Computed values

Calculations on the (11-20) surface of CsAuF6 (R-3m) (8.1 Å film) with HSE12 (remark: doubtful: it includes the strain energy of another functional's geometry) yield a surface energy of 0.07 J/m².
With MS1, we obtain for the (010) TaV₅C₆ surface (No. 12) (film thickness 4.4 Å) (remark: doubtful: it includes the strain energy of another functional's geometry) a surface energy of 3.27 J/m².